First-principles data

| crystal | space group | system | functional | remark | result |
|---|---|---|---|---|---|
| In3Al2N3P2 | Cm | neutral In vacancy (site 3 of 3), 30-atom cell | DFT-LDA | doubtful: the moment doesn't fit the electron count, so bands are partly filled on this k-mesh | M_tot per cell 0.832 μB; maximum local spin moment 0.243 μB |
| tetragonal Cs2Sr2AsSb | P4mm | neutral strontium-on-cesium antisite defect (14-fold site), calculated in a cell of 24 atoms | SCAN | doubtful | M_tot per cell 0.109 μB; maximum local spin moment 0.003 μB |
| TiO2-II | - | arsenic dopant on an oxygen site, on 1 of 32 sublattice sites | DFT (PBEsol) | - | M_tot per cell 1 μB; maximum local spin moment 0.218 μB |
| trigonal CoCuAl4 | P3m1 | neutral vacant aluminum site (next to 12 Al), calculated in a cell of 24 atoms | hybrid DFT (HSE06) | doubtful | M_tot per cell 6.342 μB |
| lithium niobate-type ZnGeO3 | - | rhenium dopant on a germanium site, on 1 of 8 sublattice sites | DFT (PBEsol) | - | M_tot per cell 2.926 μB |
| wolframite-type MgMoO4 | P2/c | Re substituting for Mg, 1 in 4 | DFT (PBEsol) | - | M_tot per cell 1 μB; maximum local spin moment 0.776 μB |
| orthorhombic In4P3Sb | Pmm2 | iron dopant on an indium site (next to 2 P and 2 Sb), on 1 of 16 sublattice sites | MS1 | - | M_tot per cell 3 μB; maximum local spin moment 2.858 μB |
| rhombohedral Al6C3N2 | R-3m | niobium dopant on an aluminum site (next to 1 N), on 1 of 24 sublattice sites | DFT (PBEsol) | doubtful: the moment doesn't fit the electron count, so bands are partly filled on this k-mesh | M_tot per cell 0.748 μB; maximum local spin moment 0.221 μB |
| rhombohedral ScCuO2 | - | hafnium dopant on a copper site, on 1 of 7 sublattice sites | DFT (PBEsol) | - | M_tot per cell 1 μB; maximum local spin moment 0.167 μB |
| rhombohedral Sr4N2BrI | R-3m | neutral vacant strontium site (site 2 of 2), calculated in a cell of 32 atoms | DFT (PBEsol) | - | M_tot per cell 2 μB; maximum local spin moment 0.513 μB |
| orthorhombic RbKZnGe | Amm2 | neutral potassium self-interstitial, calculated in a cell of 32 atoms | vdW-DF-cx | doubtful | M_tot per cell 0.224 μB; maximum local spin moment 0.012 μB |
| Ruddlesden-Popper Ba2SnO4 | - | phosphorus dopant on an oxygen site (next to 2 Sn), on 1 of 20 sublattice sites | DFT (PBEsol) | - | M_tot per cell 1 μB; maximum local spin moment 0.403 μB |
| rock-salt GaN | Fm-3m | Nb substituting for Ga, 1 in 27 | DFT (PBEsol) | doubtful: the moment doesn't fit the electron count, so bands are partly filled on this k-mesh | M_tot per cell 0.667 μB; maximum local spin moment 0.360 μB |
| rhombohedral RbTbS2 | R-3m | neutral vacant terbium site, calculated in a cell of 28 atoms | DFT (r2SCAN) | - | M_tot per cell 38.99 μB; maximum local spin moment 6.014 μB |
| rhombohedral UOF4 | R3m | sulfur dopant on a fluorine site (site 3 of 3), on 1 of 24 sublattice sites | LDA+U | - | M_tot per cell 1 μB; maximum local spin moment 0.632 μB |
| PdSi7O16 | P1 | middle pair | DFT-LDA | - | M_tot per cell 2 μB; maximum local spin moment 0.716 μB |
| moganite (SiO2) | - | lithium dopant on a silicon site (site 2 of 2), on 1 of 18 sublattice sites | DFT (r2SCAN) | - | M_tot per cell 3 μB; maximum local spin moment 0.682 μB |
| β-HfMo2O8 | C2/c | bismuth dopant on a hafnium site, on 1 of 4 sublattice sites | vdW-DF2 | - | M_tot per cell 0.979 μB; maximum local spin moment 0.170 μB |
| orthorhombic Pb3SnS4 | Amm2 | neutral tin-on-sulfur antisite defect (next to 3 Pb and 2 Sn), calculated in a cell of 24 atoms | rev-vdW-DF2 | doubtful: the moment doesn't fit the electron count, so bands are partly filled on this k-mesh | M_tot per cell 0.882 μB; maximum local spin moment 0.140 μB |
| trirutile ZnTa2O6 | - | chromium dopant on a zinc site, on 1 of 4 sublattice sites | DFT (PBEsol) | - | M_tot per cell 3.913 μB; maximum local spin moment 2.806 μB |
| monoclinic In4Al3P5Sb2 | Cm | neutral vacant aluminum site (site 3 of 3), calculated in a cell of 42 atoms | optPBE-vdW | doubtful | M_tot per cell 0.450 μB; maximum local spin moment 0.044 μB |
| cubic AlN | Fm-3m | iron dopant on an aluminum site, on 1 of 16 sublattice sites | DFT (r2SCAN) | - | M_tot per cell 5 μB; maximum local spin moment 3.945 μB |
| zinc-blende InP | F-43m | Ti substituting for In, 1 in 16 | DFT-LDA | - | M_tot per cell 0.926 μB; maximum local spin moment 0.782 μB |
| Pd6ZnIn5 | C2/m | Co substituting for Pd (next to 7 In, 6 Pd and 1 Zn), 1 in 12 | DFT (r2SCAN) | doubtful | M_tot per cell 1.87 μB |
| Sc5Al3N8 | P2/m | neutral Sc vacancy (site 2 of 4), 32-atom cell | DFT (r2SCAN) | doubtful: the moment doesn't fit the electron count, so bands are partly filled on this k-mesh | M_tot per cell 0.549 μB; maximum local spin moment 0.144 μB |
| UCu2P2O10 | C2/m | Cl substituting for O (site 4 of 4), 1 in 20 | r2SCANh | doubtful | M_tot per cell 0.000 μB; maximum local spin moment 0.662 μB |
| hexagonal SrAuBi | P63mc | neutral vacant bismuth site, calculated in a cell of 24 atoms | DFT (r2SCAN) | doubtful: the moment doesn't fit the electron count, so bands are partly filled on this k-mesh | M_tot per cell 0.555 μB; maximum local spin moment 0.024 μB |
| TaMnNi14 | P4/mmm | neutral Ni vacancy (site 2 of 5), 32-atom cell | hybrid DFT (HSE06) | - | M_tot per cell 22.84 μB; maximum local spin moment 3.931 μB |
| rhombohedral BaTiO3 | - | silicon dopant on an oxygen site, on 1 of 21 sublattice sites | DFT (r2SCAN) | - | M_tot per cell 2 μB; maximum local spin moment 0.704 μB |
| trigonal Hf3Sn2S2Se8 | P-3m1 | neutral vacant selenium site (site 4 of 4), calculated in a cell of 45 atoms | r2SCAN+D3(BJ) | doubtful: the moment doesn't fit the electron count, so bands are partly filled on this k-mesh | M_tot per cell 1.526 μB; maximum local spin moment 0.238 μB |
| trirutile-type MgTa2O6 | - | rhenium dopant on a tantalum site, on 1 of 8 sublattice sites | DFT (PBEsol) | - | M_tot per cell 2 μB; maximum local spin moment 0.989 μB |
| monoclinic Cd5Zn5S8Se2 | Cm | neutral vacant zinc site (site 2 of 5), calculated in a cell of 40 atoms | r2SCAN+rVV10 | doubtful: the moment doesn't fit the electron count, so bands are partly filled on this k-mesh | M_tot per cell 0.990 μB; maximum local spin moment 0.267 μB |